DFT results

H_i defect in amorphous Sn-Zn oxide, cation ratio Sn:Zn = 1:2, charge -1, as a hydroxyl whose O is bonded to Sn at 2.01 Å, Zn at 2.01 Å, with the next O 1.75 Å from H; r2SCAN meta-GGA (remark: a learned potential made the glass; this method's wavenumbers just missed their lab check); harmonic O-H stretch wavenumber 3338 cm-1; O-H bond length 0.984 Å; Bader charge of H 0.63 e
GaN:Be (P6₃mc) with [Be] = 6.1×10²⁰ cm⁻³ (1.39% of Ga sites), periodic array of neutral dopants, at the undoped r2SCAN lattice, no spin-orbit coupling; r2SCAN meta-GGA (remark: not checked against measurements); Fermi level below the valence band edge 0.093 eV; Fermi level below the conduction band edge 2.409 eV
polar Pca2₁ orthorhombic HfO2, (101) film at -1% biaxial strain, uniform polarization reversal with oxygen crossing the cation planes, through Pbcm; r²SCAN+rVV10 (remark: this method missed its lab check; real films switch at far lower fields); intrinsic coercive field from the path's steepest slope (forward) 16.9 MV/cm; intrinsic coercive field from the path's steepest slope (backward) 16.8 MV/cm
tantalum phosphide (I4_1md, #109), freestanding [100]-oriented nanowire, 0.98 nm in diameter,, 16 atoms per repeat, as Ta8P8; r2SCAN meta-GGA (remark: this method missed its lab check on elements' work functions; magnetic here, unlike the bulk, perhaps spuriously); work function 4.45 eV
reaction Ti(CH3)2Cp2* → Ti(CH3)Cp2* + CH3* on Si-terminated C54-TiSi2(111) precovered with 8.8 Si per nm², 1.82 nm² cell; rev-vdW-DF2 (remark: this method missed its lab check on clean surfaces' barriers; the search may have missed a lower arrangement of the layer); energy of the transition state relative to the gas-phase reactant -0.67 eV; energy of the transition state less that on the clean surface, both relative to the gas -0.13 eV
reaction Al(CH3CH(CH2)CH3)(N(CH3)2)* → Al(N(CH3)2)* + CH3CH(CH2)CH3* on Al-terminated Al3Ti(110); harmonic transition-state theory on r²SCAN+rVV10//rev-vdW-DF2 (remark: the same calculation in rev-vdW-DF2 missed its lab check on barriers; a lower minimum than the products' lies just after the saddle); log10 of the backward rate constant in s⁻¹ (300 °C, per site at unit coverages) 13.1
the gas-phase dissociative electron attachment e⁻ + TaEtCl2 → TaEtCl⁻ + Cl; B2GP-PLYP-D3(BJ)//ωB97X-D3(BJ) (remark: not checked against measurements; a ground state's spin is unsure); thermochemical threshold energy at 0 K 4.02 eV
Si(110) surface with each topmost Si atom bonded to one H atom, etch step (*Si)SiF3 + HF(g) → *SiH + SiF4(g) (HF breaking the last Si-Si back bond; once the site has reacted with 2 HF), 1.25 nm² cell; r²SCAN+rVV10 (remark: not checked against measurements; may include the relief of strain in an etched pit); reaction energy (from the separated reactants to the separated products) -2.59 eV; reaction energy (from the separated reactants to the adsorbed products, before desorption) -2.83 eV; desorption energy of the gaseous product 0.23 eV
gas-phase reaction SiCl(CH3)3 + Si(OOH)(OSiH3)3 → Si(CH3)3(OOSi(OSiH3)3) + HCl, second reactant: a molecular model of a hydroperoxide; surface modeled: silica; transition-state theory with Eckart tunneling on r²SCAN-D4//ωB97X-D3(BJ) (remark: not checked against measurements); log10 of the rate constant in cm³ molecule⁻¹ s⁻¹ (100 °C, high-pressure limit) -29.9; log10 of the rate constant in cm³ molecule⁻¹ s⁻¹ (200 °C, high-pressure limit) -27.1; log10 of the rate constant in cm³ molecule⁻¹ s⁻¹ (300 °C, high-pressure limit) -25.3; log10 of the rate constant in cm³ molecule⁻¹ s⁻¹ (400 °C, high-pressure limit) -24.0
antipolar o-Hf0.5Zr0.5O2 (Pbca) with 6.25% Mn cation substitution compensated by 3.12% vacancies on the O sublattice, stress-free, one quasi-random Hf15Zr15Mn2O62 cell; r²SCAN+rVV10 (remark: not checked against measurements); shortest edge of the pseudocubic cell 5.003 Å; middle edge of the pseudocubic cell 5.089 Å; longest edge of the pseudocubic cell 5.236 Å
gaseous Pt(C2H4)(CO)3, name: tricarbonyl(ethylene)platinum; ωB97M-V without VV10//ωB97X-D3(BJ); dipole moment 2.07 D
missing oxygen atom in amorphous In-Ga-Zn oxide with In, Ga and Zn in the atomic ratio 10:1:1, 177-atom sample no. 4, Fermi level at the conduction band minimum, against ½O2; HISS (remark: a learned potential made the glass; not checked against measurements); formation energy at the most stable site (charge +2) 2.02 eV